- GaN, vacancy-F pair (V_Ga–F_i), net magnetization 0 μB (q = -2), 1 μB (q = -3): DFT-HSE06 (remark: a lower electronic state was found; one charge is never the lowest (negative U); other motions may carry the capture; one vibration describes it poorly; from an extrapolated curve; such barriers missed their lab check, and real ones can be far lower) Marcus capture barrier (hole capture at charge -3) 0.00 eV
- cubic diamond (C), Sn-H pair (Sn_C–H_i), net magnetization 1 μB (q = 0), 0 μB (q = -1): HISS (remark: the pair isn't bound at some charges; such barriers missed their lab check, and real ones can be far lower) Marcus capture barrier (electron capture at charge 0) 1.39 eV
- Si2N2O [Cmc21], Ni on Si's site, net spin 5 μB at charge +1 and 4 μB at charge 0: DD-r2SCAN (remark: the spin is unsure; such barriers missed their lab check, and real ones can be far lower) Marcus capture barrier (hole capture at charge 0) 0.02 eV
- alpha-quartz SiO2, N-H pair (N_O–H_i), spin magnetic moments of 1 and 0 μB in charge states -1 and -2, respectively, metastable in charge state -2: DFT-r2SCAN (remark: one charge is never the lowest (negative U); the pair isn't bound at some charges; one vibration describes it poorly; from an extrapolated curve; such barriers missed their lab check, and real ones can be far lower) Marcus capture barrier (electron capture at charge -1) 0.24 eV, Marcus capture barrier (hole capture at charge -2) 0.67 eV